Simulation summary

With HSE, we obtain for CoAg [R-3m] (+1.6% biaxial strain in the (0001) plane) a calculated band gap of 0.00 eV.

Calculations on In8P3Sb5 [Cm] (Cm order with 42% unlike pairs) with r2SCAN50 yield a calculated smallest direct gap of 2.318 eV.